Computed values

hexagonal LaPt5 (space group P6/mmm) by r2SCAN -> charge-current spin polarization Pj (majority spin positive) 0.0 %, ωp,min over all directions 4.20 eV, maximum plasma frequency over all directions 6.12 eV, ρλ 11.0 10⁻¹⁶ Ω m², best-axis ρλ product 7.2 10⁻¹⁶ Ω m², resistivity scaling figure of merit ρ0 × λ (worst axis) 14.8 10⁻¹⁶ Ω m²
shannonite (dilead oxide carbonate) by r²SCAN+rVV10 -> net spin moment 0.0 μB/atom